According to SevenNet-0 (machine-learned potential), CuNiCoAl (Pmmm, No. 47) (remark: doubtful: it relaxed to a cell whose proportions differ from the given one's by over 8%) has a VRH shear modulus G of 53.62 GPa, a Hill-averaged Young's modulus of 144.5 GPa, a νH of 0.348, a vL (polycrystal) of 5.551 km/s, a S-wave velocity of the polycrystalline material of 2.682 km/s and a Debye temperature from elastic constants of 396.6 K. At the r2SCAN+D3(BJ) level, Pt2TiS2Se4 (P-3m1, No. 164) (+2% biaxial strain in the (0001) plane, other dimensions held) shows an average DOS within approximately ±0.2 eV of the Fermi level of 0.265 states/eV per atom, a strain energy of 9.589 meV atom⁻¹ and an average of the two in-plane principal stresses (tension taken as positive) of 3.704 GPa.